PBE gives intermetallic TaAl [P4/mmm, #123] (uniaxial strain ∥ [001]: +1%) a lowest zone-center optical phonon frequency (negative if imaginary) of 203.2 1/cm.